Calculated properties

r²SCAN gives intermetallic Fe5Co3 [C2/m] a plasma frequency of 6.57 eV, a root mean square (RMS) electron velocity on the Fermi surface of 7.30 ×10⁵ m/s, a resistivity–mean free path product (ρλ) of 10.0 ×10⁻¹⁶ Ω m², a ħω_p,min of 6.48 eV, a largest principal value of ω_p of 6.66 eV and a ρ × λ (best axis) of 9.90 ×10⁻¹⁶ Ω m². r²SCAN gives intermetallic LaAu2Ga3 [C2/m] a plasma frequency of 3.91 eV, a root mean square (RMS) electron velocity on the Fermi surface of 5.26 ×10⁵ m/s, a resistivity–mean free path product (ρλ) of 18.2 ×10⁻¹⁶ Ω m², a ħω_p,min of 3.09 eV, a largest principal value of ω_p of 4.67 eV and a ρ × λ (best axis) of 13.7 ×10⁻¹⁶ Ω m². r2SCAN+rVV10 gives calcium bismuth sulfide (CaBi3S6) [P21/m] a plasma frequency of 1.09 eV, a root mean square (RMS) electron velocity on the Fermi surface of 1.99 ×10⁵ m/s, a resistivity–mean free path product (ρλ) of 88.4 ×10⁻¹⁶ Ω m², a ħω_p,min of 0.56 eV, a largest principal value of ω_p of 1.56 eV and a ρ × λ (best axis) of 45.4 ×10⁻¹⁶ Ω m². r²SCAN gives intermetallic Zr4Co3In16 [P4/mmm] a plasma frequency of 3.04 eV, a root mean square (RMS) electron velocity on the Fermi surface of 4.25 ×10⁵ m/s, a resistivity–mean free path product (ρλ) of 23.7 ×10⁻¹⁶ Ω m², a ħω_p,min of 2.41 eV, a largest principal value of ω_p of 3.31 eV and a ρ × λ (best axis) of 20.5 ×10⁻¹⁶ Ω m².